r²SCAN+rVV10 shifted to the HSE06 gap gives Os$_{2}$OF$_{8}$ in C2/m, #12 a Abbe number of 7.9.

r²SCAN+rVV10 shifted to the HSE06 gap gives SnCsICl$_{2}$ in P2$_{1}$/m, #11 a Abbe number of 7.3.

r²SCAN+rVV10 shifted to the HSE06 gap predicts that C$_{14}$H$_{12}$BF$_{2}$NO$_{2}$ in Cc, #9 has a Abbe number of 5.2.

r²SCAN+rVV10 shifted to the HSE06 gap gives C$_{30}$H$_{28}$S$_{2}$ in P$\bar{1}$, #2 a Abbe number of 3.7.

r²SCAN+rVV10 shifted to the HSE06 gap predicts that CdCl6 in P-1 has a Abbe number of 19.